crystal, symmetry, case, functional, remark, result
titanium disilicide (TiSi₂), "Fddd, no. 70", Rh_Ti, r2SCAN, not checked against measurements, solution energy (against bulk Rh and bulk Ti) 0.64 eV
HfO₂ glass, -, "one Kr atom, at one cell's lowest site, centred 2.45 Å from the nearest atom of the undisturbed glass, closest contact Kr to O 2.68 Å", PBE0-D3(BJ) on r²SCAN+rVV10 geometries, not checked against measurements; a learned potential made the glass, "solution energy (from the free gas, negative if bound) 1.25 eV"